First-principles data

compound  symmetry  system  functional  result  measured
ZrB12 (001)  Fm-3m, No. 225  7.4 Å film  DFT (r2SCAN)  calculated E_gap 0.00 eV  bulk ZrB12 (Fm-3m): band gap = 0 eV (a metal, no gap)
Ba2Pt3  C2/c  neutral Pt vacancy (site 1 of 2), 30-atom cell  HISS  D(E) averaged from about 0.4 eV below to about 0.4 eV above E_F 0.236 states/eV per atom  -
rhombohedral SrPuO₄  R3̄m, #166  Nb atom occupying a Pu lattice site, substitution level 1/4  DFT-PBEsol  c-axis lattice parameter 17.60 Å; doped-site bond distance d_avg, averaged over the 2 nearest neighbours 1.883 Å; relative variation of the volume per atom 5.348 %  -
Al2AuPtLa  -  film with its surfaces parallel to the (100) planes, about 9 Å thick (on the ordered crystal's own axes)  DFT (r2SCAN)  E_vac − E_F 3.94 eV  -
Ti3CrC2N2  P4mm, No. 99  neutral vacant C site (Va_{C}) (next to 1 Cr and 5 Ti), 32-atom cell  PBEsol+DMFT  largest persistent d-electron local moment in the paramagnet 2.869 Bohr magnetons; largest instantaneous d-shell magnetic moment 3.175 Bohr magnetons  -
ZnMg2HgTe4  Pmm2, No. 25  -  hybrid DFT (HSE06)  m_e* 0.13 m_e  -
CaYAuGe  F-43m  -  DFT (r2SCAN)  lattice parameter a 7.184 Å  -
In2S2Te  I41md  O substituting for S, 1 in 12  HSE12  calculated widest band gap in the vicinity of the Fermi level 2.665 eV; calculated energy separation between the highest filled and lowest empty states 2.665 eV  -